crystal & space group & method & L* (CIELAB colour) & a* & CIELAB b* & chroma (C*$_{ab}$) \\
\hline
WMo$_{6}$ & I4/mmm & DFT-r2SCAN & 81 & 1 & -1 & 1 \\
Zr$_{3}$Rh$_{2}$PdZnIn$_{2}$ & Amm2 & DFT-r2SCAN & 79 & -3 & 3 & 4 \\
Y$_{6}$Au$_{5}$Ga & Immm & DFT-r2SCAN & 72 & 1 & 5 & 5 \\
IrCu$_{2}$Al$_{4}$ & Cmmm & DFT-r2SCAN & 74 & 0.00 & -5 & 5 \\
ScNb$_{2}$Mn$_{3}$ & P4/mmm & DFT-r2SCAN & 76 & 0.00 & 7 & 7 \\
ordered Hf$_{3}$In$_{0.5}$Al$_{0.5}$ & P4/mmm & DFT-r2SCAN & 82 & 0.00 & 5 & 5 \\
Ca$_{2}$Cu$_{4}$Al$_{5}$ & Fmmm & DFT-r2SCAN & 80 & 2 & 0.00 & 2 \\
La$_{4}$Au$_{9}$Al$_{13}$ & P$\bar{6}$m2 & DFT-r2SCAN & 77 & 0.00 & 0.00 & 0.00 \\